DFT results

Task: estimate the HSE06 with independent particles, at long wavelengths result for defect chalcopyrite cobalt thiogallate.
Answer: Δn(ω→0) (IPA on HSE06 bands) 0.011 and long-wavelength refractive index (HSE06-IPA) 2.29

Task: estimate the HSE06 with independent particles, at long wavelengths result for ZrOS (zirconium oxide sulfide) (Pnma).
Answer: Δn(ω→0) (IPA on HSE06 bands) 0.066 and long-wavelength refractive index (HSE06-IPA) 2.67